Calculated properties

wurtzite ZnO (space group P63mc), As on Zn's site, charge +1 by r2SCAN -> shortest As–O distance around As (×2) 1.85 Å, stretching force constant between arsenic and each of its 2 nearest oxygen atoms 11.5 eV/Å², separation between arsenic and its 3rd closest neighbouring oxygen atom 1.86 Å, As–O bond-stretching force constant k (3rd closest O atom) 10.4 eV/Å², interatomic distance r(As–O) to the 4th closest O atom 2.55 Å, spring constant along the line from arsenic to the 4th closest oxygen atom 0.0 eV/Å²
MgO (space group Fm-3m, cubic), As interstitial, q = +3 by PBEsol -> shortest As–O distance around As (×3) 1.81 Å, stretching force constant between arsenic and each of its 3 nearest oxygen atoms 15.9 eV/Å², d(As–Mg) to the closest Mg atom 2.21 Å, bond-stretching force constant k between As and its nearest Mg neighbor 16.5 eV/Å²
ZnInGaO4 (space group R3m), As on Ga's site, ordered model, neutral by HSE06 -> shortest As–O distance around As (×2) 1.90 Å, stretching force constant between arsenic and each of its 2 nearest oxygen atoms 8.1 eV/Å², separation between arsenic and its 3rd closest neighbouring oxygen atom 2.01 Å, As–O bond-stretching force constant k (3rd closest O atom) 1.3 eV/Å², interatomic distance r(As–O) to the 4th closest O atom 2.07 Å, spring constant along the line from arsenic to the 4th closest oxygen atom -0.6 eV/Å²